Calculated properties

H substituting for O in a stack of monoclinic HfO₂(010) sandwiched between Mo(110) electrodes with 5.6 extra O atoms/nm², d = 1.8 Å from the electrode's outermost plane, interface 1, 2 Hf + 1 Mo coordination, 9.4×10¹³ cm^-2 by DFT (PBEsol) (remark: one site in one model) -> number of Bader electrons that the electrode gains from the defect 0.44, Bader charge of the H atom -0.55 e
interface in the body-centred cubic Mo(110)/CsCl-type OsSi(110) stack, from bottom to top, interface supercell of 11:6 surface cells, strain no more than 1.4%, close-packed rows 9° off those of the crystal before by PBEsol + Landauer transport (remark: the same calculation in r2SCAN missed its lab check on sharp joins of pure metals; an idealized interface) -> specific resistance 3.13 fΩ m², mean electron reflection probability (incident from the lower Mo) 82.4 %, mean electron reflection probability (incident from the upper OsSi) 51.7 %, Landauer conductance per area 0.2144 ×10¹⁵ S/m²